1. Ta4FeCo (I422), (100) surface, 6.0 Å film: r2SCAN mean nearest-neighbor separation 2.455 angstrom, extent of the slab's atomic coordinates along the surface normal 4.484 angstrom, closest atom–atom distance 2.372 angstrom
2. Sr3Ag2Zn2P4 (P-3m1, #164): vdW-DF2 electronic density of states near the Fermi level (within about 0.4 eV) 0.070 states/eV per atom